Q: What does DFT-r2SCAN give for C on O's site with added H near the interface of amorphous Al2O3 on β-Ga2O3(-201) (β-Ga2O3, d = 0.8 Å from interface 1) (remark: one site in one model; a metastable level in HSE06; the passivant doesn't stay bonded at the defect; includes a wider rearrangement of the stack; an unsure charge correction; the same calculation in HSE06 missed its lab check)?
A: The Fermi-level position of the +5/+4 charge-state crossover above the β-Ga2O3 VBM is 2.61 eV.